HSE06 hybrid DFT run on ordered In₀.₂₅Ga₀.₇₅Se, Ge on the Ga site (Ge_{Ga}) (site 3 of 3) in a sheet, 1/12 substitution (remark: doubtful) finished: work function = 4.3 eV
HSE06 hybrid DFT run on Sc3IrGa3 [C2/m], Sn substituting for Ga (next to 1 Ga and 3 Ir), 1 in 18 finished: energy of substitution = 0.3 eV
r2SCAN meta-GGA run on Ta2WN3 [P3] finished: unit-cell parameter a = 5.171 Å, cell parameter along the c axis = 2.899 Å
HSE06 hybrid DFT run on CrCsTe₂(112̄0) surface [R3̄m], 8.3-Å-thick slab (remark: doubtful: it includes the strain energy of another functional's geometry) finished: specific surface energy = 0.3 J m-2